DFT results

Rh3 Ru1 (space group Pm-3m, no. 221) by PBEsol+D3(BJ)-ATM => mean density of states in a window of roughly ±0.4 eV centred on E<sub>F</sub> 1.187 states/eV per atom, Hill-averaged shear modulus G<sub>H</sub> 201.8 GPa, Hill-averaged Young's modulus 502.4 GPa, mixing enthalpy (reference states: Ru and Rh, both in space group Fm-3m) 5.720 meV/atom, Poisson's ratio (Voigt–Reuss–Hill average) 0.244, v<sub>L</sub> (polycrystal) 6.810 km s⁻¹
ordered Sc<sub>0.5</sub>Al<sub>0.5</sub>N (11-20) surface (space group P3m1, no. 156), 10.0 Å film by HSE => ionization potential 4.95 eV
Hf1 N2 Sn1 (space group Ima2, no. 46) by HSE06@PBE => calculated E<sub>g</sub> 2.07 eV
L21 Co<sub>2</sub>FeSi (110) surface, 6.0 Å film by MACE-MPA-0 (machine-learned potential) => γ<sub>surf</sub> 2.03 J/m²
SnO (tin(II) oxide) (space group Pmn2<sub>1</sub>, no. 31), ultrathin sheet, 1 layer by PBE+D3(BJ) => electron affinity χ 2.82 eV; vs expt.: SnO (P4/nmm): electron affinity 3.8 eV (printed film about 4 nm thick, UPS)
Au1 Pb2 Sn2 (space group Aea2, no. 41) by GGA-PBE => ΔH<sub>f</sub> -0.06 eV per atom
Co2 Fe2 Mn1 Ni1 Pd1 Pt1 (space group R3m, no. 160) by r2SCAN+rVV10 (remark: doubtful: it includes the strain energy of another functional's geometry) => mixing energy relative to Fe<sub>2</sub>Co<sub>2</sub>PdPtNi<sub>2</sub> and Fe<sub>2</sub>Co<sub>2</sub>PdPtMn<sub>2</sub> in the R3m structure 9.358 meV/atom
Ni3Sb4 (space group C2/m) by r²SCAN => mean density of states in a window of roughly ±0.4 eV centred on E<sub>F</sub> 0.490 states/eV per atom
CdAs2 (space group I4122), Ge substituting for As, under +1% of biaxial strain in the (001) plane, 25% Ge by GGA-PBEsol => calculated energy of the lowest unoccupied state relative to the highest occupied state 0.000 eV
ordered SnTe<sub>0.75</sub>S<sub>0.75</sub>Se<sub>0.5</sub>, ultrathin sheet by HSE (remark: doubtful: this k-mesh is coarse for a metal) => work function Φ 5.22 eV
ordered Sn<sub>0.5</sub>Ge<sub>0.5</sub> (110) surface (space group F-43m, no. 216), 10.8 Å film, hydrogen-capped by LDA+SOC => ionization potential 4.51 eV
rock-salt titanium(III) nitride (001) surface (space group Fm-3m, no. 225), 8.3 Å film by DFT-LDA => calculated E<sub>g</sub> 0.00 eV; vs expt.: bulk TiN (rock-salt (B1), Fm-3m): band gap 0 eV (a metal, no gap)